Computed values

formula & symmetry & system & theory & remark & result \\
\hline
CsLiCdSe2 & Cm, monoclinic & - & vdW-DF3-opt2 & doubtful: it includes the strain energy of another functional's geometry & total energy with respect to the I-4m2-ordered phase 20.47 meV atom⁻¹ \\
AgScSe2 & P3m1, trigonal & at the lattice parameters of AgAlSe2 & HSE06 & - & nearest-neighbor distance averaged over all atoms 2.554 Å; avg. NN distance at the Sc site (6 neighbors) 2.636 Å \\
PbMg2Se2Te & Immm & +1.5% uniaxial strain along [001] & mTASK & - & harmonic average of the effective mass of holes over crystal directions 0.152 m_0 \\
K3ErV2O8 & P-3m1, trigonal & - & PBEsol & - & formation energy per atom -2.58 eV atom⁻¹ \\